Simulation summary

HSE06 on r2SCAN geometries run on low-density amorphous InGaZnO₄ (5.24 g/cm³), Ga atom (bonded to 4 O; 3.12 Å from the defect) at interstitial H (charge -1; as H on metal; nearest metals Ga at 1.6 Å, In at 2.0 Å, Ga at 2.9 Å, Ga at 3.1 Å and Ga at 3.1 Å) (remark: such values missed their lab check; a learned potential made the glass; usually not the lowest form at this charge) finished: quadrupole coupling C_Q of ⁷¹Ga = -12.1 MHz
r²SCAN run on amorphous Ga2O3, Ga atom (neighbours O at 1.87, 1.91, 1.94, 1.96 and 2.05 Å; nearest metal Ga at 2.93 Å; 2.72 Å from the defect) at interstitial H (charge +1; as a hydroxyl; nearest metals Ga at 2.4 Å, Ga at 2.5 Å, Ga at 2.5 Å, Ga at 2.7 Å and Ga at 2.8 Å) (remark: such values missed their lab check; a learned potential made the glass) finished: quadrupole coupling C_Q of ⁷¹Ga = -7.9 MHz, field-gradient asymmetry η = 0.89